DFT results

DFT-PBEsol predicts that Sc on Al's site paired with one Al vacancy in Al3Sc [Pm-3m] (remark: the same calculation in r2SCAN missed its lab check on diffusion in compounds) has a migration barrier of 1.03 eV and an activation energy of diffusion, formation plus migration (stoichiometric crystal at 300 °C) of 3.95 eV.